{"formula": "bond scission of adsorbed CH₃CHCH that gives CH₃CCH* and H* on molybdenum (321)", "xc": "r2SCAN+rVV10//rev-vdW-DF2", "remark": "the same calculation in rev-vdW-DF2 missed its lab check; no saddle was found on the path", "top of the proposed energy profile, referenced to the adsorbed reactant [eV]": 0.18}
{"formula": "dissociation of adsorbed O₂ into 2 adsorbed O atoms on Ru(0001) at an O precoverage of 5.9 nm⁻²", "case": "slab area 1.02 × 10⁻¹⁴ cm² per cell", "xc": "optB88-vdW//rev-vdW-DF2", "remark": "the same calculation in rev-vdW-DF2 missed its lab check on clean surfaces' barriers; no saddle, as the path falls straight to the products; the top lies below the separated reactants or products", "top of the proposed energy profile, referenced to the adsorbed reactant [eV]": -0.04, "peak energy of the proposed pathway relative to the adsorbed products at infinite separation [eV]": 2.74}
{"formula": "O loss from MoO₂Br* to give MoOBr* and O* on the Si-terminated (101̄1) facet of hexagonal-phase MoSi₂", "xc": "r2SCAN+rVV10//rev-vdW-DF2", "remark": "the same calculation in rev-vdW-DF2 missed its lab check; no saddle, as the path falls straight to the products", "top of the proposed energy profile, referenced to the adsorbed reactant [eV]": 0.95}
{"formula": "the reaction Rh(CH2CHCH2)* → Rh* + CH2CHCH2* on Rh(211)", "xc": "optB88-vdW//rev-vdW-DF2", "remark": "the same calculation in rev-vdW-DF2 missed its lab check; no saddle was found on the path", "top of the proposed energy profile, referenced to the adsorbed reactant [eV]": 0.00}
{"formula": "reaction Ti(cyclo[CCHCHCHCHCH])* → Ti* + cyclo[CCHCHCHCHCH]* on Al-terminated γ-TiAl(110)", "xc": "r2SCAN+rVV10//rev-vdW-DF2", "remark": "the same calculation in rev-vdW-DF2 missed its lab check; the energy of spin polarization is rev-vdW-DF2's; no saddle was found on the path; the slab's lower magnetic state isn't used; the top lies below the separated reactants or products", "top of the proposed energy profile, referenced to the adsorbed reactant [eV]": 1.91}